{"compound": "Zn2Si15P2S", "space_group": "P-4m2", "method": "HSE06 hybrid DFT", "minimum vertical separation between the two lowest conduction bands near the CBM (HSE06, up to 5 eV) [eV]": 0.06}
{"compound": "ReSeS (rhenium sulfide selenide)", "space_group": "P-1", "system": "temperature: 300", "method": "HSE06+D3", "lattice thermal conductivity along the most conductive direction at 300 K from the Boltzmann transport equation with HSE06 [W/(m K)]": 52.77, "isotopically pure mean κL at 300 K (HSE06, BTE) [W/(m K)]": 33.06, "four-phonon scattering fraction for heat-carrying phonons at 300 K (BTE, HSE06) [%]": 1.0, "phonon mean free path at which the normalized cumulative κL reaches 0.5 (BTE with HSE06, T = 300 K) [nm]": 170.5, "lattice thermal conductivity κa at 300 K (Boltzmann transport, HSE06 hybrid functional) [W/(m K)]": 51.69, "b-axis lattice thermal conductivity at 300 K (HSE06, phonon BTE) [W/(m K)]": 41.88}
{"compound": "Li2Ir", "space_group": "P6/mmm", "method": "r2SCAN+rVV10", "V/N [Å³ per atom]": 13.1}
{"compound": "ordered SnSb0.5As1.5", "space_group": "I4/mmm", "method": "r2SCAN+rVV10", "calculated band-gap energy [eV]": 0.00}